Simulation summary

Formula	Case	Functional	Remark	Mean length of the bonds involved in the stretch [Å]
hydroxyl-covered (0001) face of alpha-Al2O3 with 15.3 bridged OH groups/nm²	band of the C-H stretch of CH bonded to two C (the higher in wavenumber of 2 such; one mode per cell) at the reacting site after the step O-H* + Hf(MeCp)2Me(OMe) → O-Hf(MeCp)2(OMe)* + CH4, supercell cross-section 1.4 nm²	DFT (PBEsol)	the product may have lower forms	1.093